Simulation summary

Ba2MgRe2N6 (space group R-3m) | DFT (r2SCAN) | E_hull: 33 meV per atom | atomisation energy per atom: 5.25 eV atom⁻¹ | density: 6.49 g/cm3 | formation enthalpy with spin-orbit coupling: -0.729 eV atom⁻¹
NdPtGe2 (space group Immm) | DFT (r2SCAN) | Nd 5d PDOS at E_F (states/eV/Nd atom): 0.42 | Pt 5d PDOS at E_F (states/eV/Pt atom): 0.17 | Ge 4s PDOS at E_F (states/eV/Ge atom): 0.030 | Ge 4p PDOS at E_F (states/eV/Ge atom): 0.21
Ca3Ni4Si4 (space group I-43m) | DFT (r2SCAN) | shear modulus: 54.8 GPa | E-modulus: 140 GPa | negative ratio of transverse to axial strain: 0.28 | density: 4.25 g/cm3 | bulk modulus: 104 GPa | universal elastic anisotropy index: 0.04
KNbOCl4 (space group C2) | r²SCAN+rVV10 | elastic stiffness constant C46: -2.6 GPa
WPd6Cu (space group P4/mmm) | DFT (r2SCAN) | L* value: 87 | a*: 0.00 | CIELAB b* (+ yellow, − blue): 2 | metric chroma C*_ab: 2
CsV3O6(SeO3)2 (space group P6_3) | DFT (r2SCAN) | average Bader volume per Cs atom: 34.1 Å³ | average Bader volume per V atom: 6.5 Å³ | average Bader volume per Se atom: 16.0 Å³ | average Bader volume per O atom: 14.2 Å³
CoPdAs4 (space group P2/m) | DFT (r2SCAN) | zz component of the Co electric-field-gradient tensor in its principal axis system: -1.21 ×10²¹ V/m² | (V_xx − V_yy)/V_zz at the Co site: 0.18 | Co quadrupolar coupling magnitude: 12.3 MHz | position of the highest-frequency peak in the cobalt NQR spectrum: 2.62 MHz
PtBiAs (space group P213) | DFT (r2SCAN) | volume per atom: 21.8 Å3/atom